DFT results

YAlGe (P-6m2) was studied in r2SCAN meta-GGA, where its Vzz(Ge) equals -2.03 ×10²¹ V/m², its Ge quadrupolar asymmetry parameter ηQ equals 0.00, its modulus of the germanium nuclear quadrupole coupling e²Qq/h equals 9.63 MHz and its position of the highest-frequency peak in the germanium NQR spectrum equals 1.61 MHz.
Within r2SCAN meta-GGA, rhombohedral Pd2PtAu (#166) is found to have a μ0M of 0.18 T and a P(EF) of -43 %.
tetragonal CsNaPdH2 (#107) was studied in r2SCAN meta-GGA, where its electron eff. mass (ab plane) equals 0.27 m0 and its electron effective mass along c equals 7.0 m0.
NaAgPuCl6 (P-31c) was studied in r2SCAN+rVV10 shifted to the HSE06 gap, where its static refractive index n(0) equals 1.97, its electronic dielectric constant equals 3.88, its index of refraction at 589 nm equals 2.34, its static electronic birefringence equals 0.044, its double refraction for 589 nm light equals 0.362 and its direct absorption onset at α = 1 μm⁻¹ equals 2.04 eV.
tetragonal Sr2InO3Br (#129) was studied in HSE06 hybrid DFT, where its calculated minimum direct band gap equals 4.39 eV and its calculated electronic band gap Eg with SOC included equals 3.63 eV.
Within r2SCAN meta-GGA, orthorhombic Mg6Ni5Rh (#65) is found to have a logarithmic volume derivative of the magnetic moment of 10.6 and an incompressibility K of 102 GPa.
Within r2SCAN meta-GGA, orthorhombic Sc5Sn2Sb2 (#64) (remark: metallic, and in good metals electrons carry most of the heat) is found to have a B/G ratio of 1.84, a P-wave velocity VP of 4.83 km/s, a transverse acoustic velocity of 2.71 km/s, a Debye velocity of 3.02 km/s, a Debye temperature θD of 312 K and a lower limit of lattice thermal conductivity of 0.69 W/(m K).
Within r2SCAN meta-GGA, La2Pt4Ga3Si (P-4m2) is found to have a DOS at EF with SOC of 0.54 per eV per atom.